Computed values

Task: estimate the HSE06-D3(BJ)//r2SCAN+rVV10 result for the etch step (*C)3Si• + CH3Cl(g) → (*C)3SiCl + CH3(g) (the dangling bond taking Cl from CH3Cl) on 4H-SiC(0001), with one H on each top Si atom (0.98 nm² cell) (remark: this method missed its lab check on barriers; on the hexagonally stacked one of this polytype's two terraces; semilocal DFT tends to lower or remove radicals' barriers).
Answer: reaction barrier measured from the adsorbed initial state 0.14 eV, transition-state energy relative to the separated reactants -0.10 eV, transition-state energy relative to the adsorbed products 1.18 eV and effective barrier (largest energy rise from an earlier to a later state along the pathway, including desorption) 0.14 eV

Task: estimate the HSE06 hybrid DFT result for a $\mathrm{Zn_{Y}}$ center in bixbyite Y$_2$O$_3$ (charge +1, spin 1, on the Y site with 6 O at a mean 2.28 Å, about C2 symmetry, nucleus: Zn with 4 O at 2.00 to 2.17 Å, part of the defect, 2.8 Å from the atom with the most spin) (remark: a lower, rearranged state exists; the isotropic part lacks core polarization).
Answer: principal component of A(⁶⁷Zn) with the smallest absolute value -11.5 MHz, ⁶⁷Zn HFC tensor eigenvalue of intermediate magnitude -12.1 MHz and principal component of A(⁶⁷Zn) with the largest absolute value -12.8 MHz